DFT results

According to RPBE//r²SCAN+rVV10, the etch step *CoF + *F → CoF2(g) (the Co is an adatom, and takes F from the terrace) on Co(0001) with a terrace F density of 10.7 per nm² (simulation cell with a 0.84 nm² cross-section parallel to the surface) (remark: not checked against measurements) has a reaction energy (to the adsorbed products, before desorption) of -0.26 eV and a reaction energy (to the adsorbed product in its lowest form found) of -0.55 eV. At the r²SCAN+rVV10 level, the reaction P=O + HCl → P(Cl)-OH of one molecule with one P=O bond in PSG with a cation fraction P/(P + Si) of 1/9 (model Si₃₂P₄O₇₄) (at one representative 1.45 Å bond, attacked P with P–O bond lengths of 1.45, 1.57, 1.57 and 1.58 Å, double-bonded O bound to 1 P) (remark: this method missed its lab check on reaction energies; the glass is a bond-switching model) shows a reaction energy (from the free gas and the empty glass, negative if favourable) of 0.72 eV. At the optB88-vdW//rev-vdW-DF2 level, the conversion of adsorbed HCOOH to adsorbed COOH plus adsorbed hydrogen on Ru(10-15) covered beforehand by 2.2 TMM per nm² (1.35 nm² cell, tmm: trimethylenemethane) (remark: not checked against measurements; the layer rearranges into a lower form than its reference; an adsorbed state may be short-lived; the layer has a lower arrangement that the search missed; the search may have missed a lower arrangement of the layer) shows a reaction energy (each species adsorbed separately) of -0.48 eV. At the rev-vdW-DF2 level, the reaction acac* → CH3CCHC(CH3)O* + O* on Al-terminated Ni2Al3(10-11) (acac: acetylacetonate) (remark: not checked against measurements) shows a reaction energy (each species adsorbed separately) of -1.21 eV. According to RPBE//rev-vdW-DF2, Al(CH₃CH(CH₂)CH₃)2Cl* → Al(CH₃CH(CH₂)CH₃)Cl* + CH₃CH(CH₂)CH₃* on the Al-terminated NiAl(100) surface (remark: this method puts whole depositions too far uphill) has a reaction energy (each species adsorbed separately) of -0.77 eV. According to RPBE//rev-vdW-DF2, the reaction HCOOH* → HCO* + OH* on Rh(111) precovered with 1.9 (EtCp) per nm² (1.57 nm² cell) (remark: not checked against measurements) has a reaction energy (each species adsorbed separately) of 0.15 eV. According to rev-vdW-DF2//r²SCAN+rVV10, the reaction O-H* + Zr(NEtMe)4 → O-Zr(NEtMe)3* + HNEtMe (first ligand exchange) on amorphous InGaZnO4 with 6.9 OH per nm² (1.16 nm² cell) (remark: not checked against measurements; one patch of a glass that a learned potential made) has a reaction energy (from the separated reactants to the separated products, at the best site found) of -2.10 eV. At the optB88-vdW//rev-vdW-DF2 level, C₂H₂* → CHC* + H* on CsCl-type RuSi(110), Ru/Si termination, 9.3 SiCl per nm² precoverage (0.97 nm² of surface per periodic cell) (remark: not checked against measurements; the surface itself rearranges; the layer rearranges into a lower form than its reference; an adsorbed state may be short-lived; the layer has a lower arrangement that the search missed; the products may have a lower form, or attract) shows a reaction energy (each species adsorbed separately) of 1.71 eV. At the rev-vdW-DF2 level, iodine transfer from adsorbed SiI₂ to the Si-terminated (10-11) surface of hexagonal MoSi₂ to form adsorbed SiI (remark: not checked against measurements; the surface itself rearranges) shows a reaction energy (each species adsorbed separately) of -0.61 eV. At the RPBE//rev-vdW-DF2 level, AlCl₂* + CuI* -> AlCl₂I* + Cu* on Al/Cu-terminated θ CuAl₂ (101) (remark: this method puts whole depositions too far uphill) shows a reaction energy (each species adsorbed separately) of 0.02 eV. According to rev-vdW-DF2, SiH₃Cl* dissociation to SiH₂Cl* and H* on the Co/Si-terminated CoSi(100) surface at a preadsorbed CO coverage of 3.4 nm⁻² (1.17 nm² of surface per periodic cell) (remark: not checked against measurements; it may split as it lands) has a reaction energy (each species adsorbed separately) of -0.12 eV. According to RPBE//rev-vdW-DF2, splitting of chemisorbed SiHF into adsorbed SiF and a hydrogen adatom on Si-terminated Mo₅Si₃(110) (remark: not checked against measurements) has a reaction energy (each species adsorbed separately) of -0.17 eV.